Calculated properties

Compound; Symmetry; System; Functional; Remark; Formation energy per atom [eV atom⁻¹]; observed
AuSn2Sb2; #41; 1/1 superlattice; GGA-PBE; -; 0.01; -
Ti2AlN MAX phase; -; -; r²SCAN; -; -1.31; -
Ge2Sb2S5; -; two-dimensional structure; LDA; doubtful: it includes the strain energy of another functional's geometry; -0.39; -
cristobalite-like GeSe2; #122; -; GGA-PBEsol; -; -0.22; GeSe2 (phase not stated): formation enthalpy = -93.2 kJ/mol (single crystal, 298.15 K, mean of two discrepant calorimetric methods, uncertainty 12 kJ/mol, fluorine combustion)
Cd3ZnS2Se2; #6; -; PET-MAD-S 1.6 (machine-learned potential); -; -0.82; -
InGaAl4P2As4; #25; 2/2 superlattice; PBE+D3; doubtful: it includes the strain energy of another functional's geometry; -0.45; -
SnBiSbS4; -; sheet; GGA-PBE; doubtful: it includes the strain energy of another functional's geometry; -0.32; -
Pb4MnFeSe4Te2; #156; 1/1 superlattice; WC; doubtful: it includes the strain energy of another functional's geometry; -0.29; -
ZnIn2S4; -; two-dimensional structure; PET-MAD-S 1.6 (machine-learned potential); doubtful: it includes the strain energy of another functional's geometry; -0.76; -
InAlPBi; #156; -; GGA-PBE; -; -0.03; -
HfZrGeSiS2; #25; 1/1 superlattice; PET-OMat-S (machine-learned potential); -; -1.14; -
GeBrI; -; sheet; LDA; -; -0.74; -
Cd2MnNiS4; #156; 2/2 superlattice; AM05; doubtful: it includes the strain energy of another functional's geometry; -0.33; -
FeSeS; P21212; 2 + 2 superlattice; PET-OMat-S+D3(BJ) (machine-learned potential); -; -0.57; -
YHfC4; #47; -; SevenNet-0 (machine-learned potential); -; 0.14; -
Pd2SiGe; #26; 1/1 superlattice; r²SCAN; -; -0.46; -